1. gas-phase reaction between MoOF4 and SiH4 yielding the addition product Mo(SiH3)(OH)F4: ωB97M-V//ωB97X-D3(BJ) (remark: not checked against measurements; a species has a lower, rearranged form) molar reaction enthalpy ΔrH at T = 298 K 97.2 kJ/mol, ΔG of reaction at 100 °C and 1 bar 143.1 kJ/mol, ΔG of reaction at 200 °C and 1 bar 155.4 kJ/mol, ΔG of reaction at 300 °C and 1 bar 167.5 kJ/mol, ΔG of reaction at 400 °C and 1 bar 179.4 kJ/mol
2. the gas-phase oxidative addition RhCp + NH3 → RhH(NH2)Cp: r²SCAN-D4//ωB97X-D3(BJ) (remark: the same calculation in ωB97M-V missed its lab check on transition metals' reaction enthalpies) molar reaction enthalpy ΔrH at T = 298 K -165.8 kJ/mol
3. gas-phase silylation Pt(CH3)3Cp + SiH4 → Pt(SiH3)(CH3)3 + CpH: r²SCAN-D4//ωB97X-D3(BJ) (remark: not checked against measurements; a species has a lower, rearranged form) molar reaction enthalpy ΔrH at T = 298 K 71.4 kJ/mol
4. gas-phase reaction ZrCl3(OiPr) → ZrHCl3 + Me2CO: PBE0-D3(BJ) (remark: not checked against measurements) ΔH(298 K) of reaction 262.0 kJ/mol, entropy change of the reaction at 298 K and 1 bar 162 J/(mol K)
5. gas-phase reaction HfCp2(OiPr)2 → HfCp2H(OiPr) + Me2CO: ωB97M(2)//PBE0-D3(BJ) (remark: not checked against measurements) ΔH(298 K) of reaction 175.6 kJ/mol
6. gas-phase reaction of IrCl(CO)3 with Si2H6 giving the oxidative-addition product Ir(SiH3)2Cl(CO)3: CCSD(T)//ωB97X-D3(BJ) (remark: the same calculation in ωB97M-V missed its lab check on transition metals' reaction enthalpies) molar reaction enthalpy ΔrH at T = 298 K -98.1 kJ/mol
7. gas-phase protolysis Ru(EtCp)2 + HCl → Ru(EtCp)Cl + EtCpH, EtCpH: 1-ethylcyclopentadiene: r²SCAN-D4//ωB97X-D3(BJ) (remark: the same calculation in ωB97M-V missed its lab check on transition metals' reaction enthalpies) molar reaction enthalpy ΔrH at T = 298 K 180.1 kJ/mol
8. gas-phase reaction SiCl(CH3)3 + Si(NH2)4 → Si(CH3)3(NHSi(NH2)3) + HCl, second reactant: a molecular model of an amino group; surface modeled: silicon nitride: PBE0-D3(BJ)//ωB97X-D3(BJ) (remark: not checked against measurements) molar reaction enthalpy ΔrH at T = 298 K 43.8 kJ/mol
9. gas-phase protolysis Cu(Me-amd) + CH3OH → Cu(CH3O) + HMe-amd, HMe-amd: N,N'-dimethylacetamidine, Me-amd: N,N'-dimethylacetamidinate: ωB97M-V//ωB97X-D3(BJ) (remark: this method missed its lab check on transition metals' reaction enthalpies) molar reaction enthalpy ΔrH at T = 298 K 53.2 kJ/mol, ΔG of reaction at 100 °C and 1 bar 48.2 kJ/mol, ΔG of reaction at 200 °C and 1 bar 46.6 kJ/mol, ΔG of reaction at 300 °C and 1 bar 45.0 kJ/mol, ΔG of reaction at 400 °C and 1 bar 43.3 kJ/mol
10. gas-phase reaction InI3 + H2O → InI2(OH) + HI: ωB97M-V//PBE0-D3(BJ) (remark: not checked against measurements) ΔH(298 K) of reaction 109.6 kJ/mol, ΔG (298 K, 1 bar) 105 kJ/mol, ΔG (500 K, 1 bar) 100 kJ/mol, ΔG (700 K, 1 bar) 95 kJ/mol
11. gas-phase reaction AlEt2Cl + HF → AlEtFCl + C2H6: ωB97M-V//PBE0-D3(BJ) ΔH(298 K) of reaction -187.9 kJ/mol, ΔG (298 K, 1 bar) -190 kJ/mol, ΔG (500 K, 1 bar) -193 kJ/mol, ΔG (700 K, 1 bar) -194 kJ/mol
12. the gas-phase reaction PH2(NiPr2) → PH3 + iPrN=CMe2: CCSD(T)//PBE0-D3(BJ) (remark: not checked against measurements) ΔH(298 K) of reaction 44.8 kJ/mol